First-principles data

- amorphous Si3N4 film surface with NH2 and NH site densities of 4.3 and 4.3 nm⁻², respectively, dicobalt hexacarbonyl tert-butylacetylene adsorbed, lateral cell area 1.16 nm², under 10 Pa of gas: transition-state theory on ωB97M-V//r²SCAN+rVV10 (remark: not checked against measurements; a lower, reacted state exists; its electronic state is in doubt; one patch of a glass that a learned potential made; the slab has a lower form) log10 of the fractional coverage of physisorbed or chemisorbed intact molecules in equilibrium with the gas at 250 °C, not counting reactions -5.9
- bare Ru(0001) slab, H2 adsorbed on a full inhibitor layer of 1-hexyne (bound by BuCCH → C6H9* + ½ H2; 6.3 per nm²), lateral cell area 1.57 nm², under 10 Pa of gas: transition-state theory on r²SCAN+rVV10 (remark: this method missed its lab check on layers' densities and losses) log10 of the fractional coverage of physisorbed or chemisorbed intact molecules in equilibrium with the gas at 250 °C, not counting reactions -6.9
- α-cristobalite SiO2(101) with 4.9 Cl per nm², RuO4 adsorbed, 1.63 nm² cell, gas at 10 Pa: transition-state theory on optB88-vdW//r²SCAN+rVV10 (remark: not checked against measurements) log10 of the fractional coverage of physisorbed or chemisorbed intact molecules in equilibrium with the gas at 250 °C, not counting reactions -7.8
- bare W(110) slab, tetrakis(dimethylamido)hafnium adsorbed on a full inhibitor layer of (tert-butyl)(dimethylamino)dimethylsilane (bound by SiMe2(tBu)(NMe2) → SiC8H20N* + ½ H2; 2.0 per nm²), lateral cell area 1.48 nm², under 10 Pa of gas: transition-state theory on optB88-vdW//r²SCAN+rVV10 (remark: not checked against measurements; with estimated vibrations) log10 of the fractional coverage of physisorbed or chemisorbed intact molecules in equilibrium with the gas at 250 °C, not counting reactions -6.9
- OH-terminated amorphous HfO2 (6.7 OH nm⁻²), tris(cyclopentadienyl)lanthanum adsorbed on a full inhibitor layer of aniline (bound by aniline + OH* → C6H6N* + H2O; 4.2 per nm²), less one molecule per cell,, lateral cell area 1.19 nm², under 10 Pa of gas: transition-state theory on r²SCAN+rVV10 (remark: not checked against measurements; one patch of a glass that a learned potential made; with estimated vibrations) log10 of the fractional coverage of physisorbed or chemisorbed intact molecules in equilibrium with the gas at 250 °C, not counting reactions -4.9
- amorphous Al2O3 surface with 7.2 F atoms per nm², tricarbonyl(2,3-dimethylbutadiene)ruthenium adsorbed, lateral cell area 1.11 nm², under 10 Pa of gas: transition-state theory on ωB97M-V//r²SCAN+rVV10 (remark: not checked against measurements; one patch of a glass that a learned potential made; the slab has a lower form) log10 of the fractional coverage of physisorbed or chemisorbed intact molecules in equilibrium with the gas at 250 °C, not counting reactions -4.3
- bare Cu(111), dichlorodimethylsilane adsorbed, 0.88 nm² cell, gas at 10 Pa: transition-state theory on rev-vdW-DF2//r²SCAN+rVV10 (remark: this method missed its lab check on desorption) log10 of the fractional coverage of physisorbed or chemisorbed intact molecules in equilibrium with the gas at 250 °C, not counting reactions -8.8
- pristine TiN(100), bis(ethylcyclopentadienyl)ruthenium adsorbed on a full inhibitor layer of benzaldehyde (bound by benzaldehyde → benzaldehyde*; 2.2 per nm²), lateral cell area 1.78 nm², under 10 Pa of gas: transition-state theory on rev-vdW-DF2//r²SCAN+rVV10 (remark: not checked against measurements; with estimated vibrations) log10 of the fractional coverage of physisorbed or chemisorbed intact molecules in equilibrium with the gas at 250 °C, not counting reactions -7.7
- hydroxyl-covered hexagonal La2O3(0001) (OH coverage 10.0 nm⁻²), MoCl5 adsorbed, lateral cell area 1.20 nm², under 10 Pa of gas: transition-state theory on rev-vdW-DF2//r²SCAN+rVV10 (remark: not checked against measurements; includes a rearrangement of the surface; the slab has a lower form; the surface has many forms, and lower ones may exist) log10 of the fractional coverage of physisorbed or chemisorbed intact molecules in equilibrium with the gas at 250 °C, not counting reactions 0.0
- bare Pt(111) slab, tetrakis(dimethylamido)hafnium adsorbed on a full inhibitor layer of butanal (bound by butanal → C4H7O* + ½ H2; 5.4 per nm²), less one molecule per cell,, lateral cell area 1.67 nm², under 10 Pa of gas: transition-state theory on r²SCAN+rVV10 (remark: not checked against measurements; the reference layer relaxed to a lower form; with estimated vibrations) log10 of the fractional coverage of physisorbed or chemisorbed intact molecules in equilibrium with the gas at 250 °C, not counting reactions -8.5
- 4H-SiC(0001), with one OH on each top Si atom, (1-ethyl-1,4-cyclohexadiene)(ethylbenzene)ruthenium adsorbed, 0.98 nm² cell, gas at 10 Pa: transition-state theory on optB88-vdW//r²SCAN+rVV10 (remark: not checked against measurements; crowded by its periodic images; on the hexagonally stacked one of this polytype's two terraces) log10 of the fractional coverage of physisorbed or chemisorbed intact molecules in equilibrium with the gas at 250 °C, not counting reactions -4.0
- pristine cubic TaN(100), distorted, MoO2Cl2 adsorbed on a full inhibitor layer of pyridine (bound by pyridine → C5H4N* + ½ H2; 5.2 per nm²), lateral cell area 1.54 nm², under 10 Pa of gas: transition-state theory on optB88-vdW//r²SCAN+rVV10 (remark: not checked against measurements; the adsorbed precursor is ionized, so this holds only at about one per cell; the ideal slab's distortion is peculiar to this cell; the reference layer relaxed to a lower form; with estimated vibrations) log10 of the fractional coverage of physisorbed or chemisorbed intact molecules in equilibrium with the gas at 400 °C, not counting reactions -4.3
- model Ru native oxide: disordered RuO2 overlayer on Ru(0001), 3.8 OH per nm², MoCl5 adsorbed on a full inhibitor layer of acetylacetone (enol) (bound by Hacac + OH* → C5H7O2* + H2O; 2.5 per nm²), less one molecule per cell,, lateral cell area 1.57 nm², under 10 Pa of gas: transition-state theory on optB88-vdW//r²SCAN+rVV10 (remark: not checked against measurements; its electronic state is in doubt; one patch of a glass that a learned potential made; with estimated vibrations) log10 of the fractional coverage of physisorbed or chemisorbed intact molecules in equilibrium with the gas at 400 °C, not counting reactions 0.0
- OH-terminated wz-CoO(0001), 5.7 bridge-bonded OH per nm², a model for cobalt's native oxide, H2O adsorbed on a full inhibitor layer of butylphosphonic acid (bound by BuPO3H2 → PC4H10O3* + H*; 2.8 per nm²), lateral cell area 1.40 nm², under 10 Pa of gas: transition-state theory on r²SCAN+rVV10 (remark: this method missed its lab check on layers' densities and losses; includes a rearrangement of the surface) log10 of the fractional coverage of physisorbed or chemisorbed intact molecules in equilibrium with the gas at 250 °C, not counting reactions -8.3